Computed values

| formula | case | theory | remark | result |
|---|---|---|---|---|
| single adsorbed tungsten atom on a pseudomorphic tungsten double layer supported on Mo(110) | - | RPBE | not checked against measurements; the added element's arrangement is assumed | hopping diffusion barrier in the easiest direction 0.903 eV |
| I/Ag(111) with 3.5 I atoms nm⁻² adsorbed on the originally clean surface | removal of one surface atom as Ag(g), surface unit cell of 0.86 nm² | RPBE//r2SCAN+rVV10 | not checked against measurements; an upper bound | removal energy (at the easiest site found, with any ligands taken from the surface) 2.27 eV |
| two-atom system of uncharged H and Sb in free space | lowest potential curve found, separated-atom asymptote set to zero | scalar-relativistic PBE0 | not checked against measurements | interaction energy (0.6 Å apart) 70.84 eV; interaction energy (0.7 Å apart) 43.53 eV; interaction energy (0.8 Å apart) 26.92 eV; interaction energy (0.9 Å apart) 16.21 eV; interaction energy (1 Å apart) 9.180 eV; interaction energy (1.1 Å apart) 4.569 eV |
| rock salt Al0.75Sc0.25N with Y on 12.5% of the cation sites | stress-free, one quasi-random Al30Sc12Y6N48 cell | r2SCAN+rVV10 | - | mean Bader charge of Al 2.51 e; mean Bader charge of Sc 1.89 e; mean Bader charge of Y 1.96 e; mean Bader charge of N -2.29 e |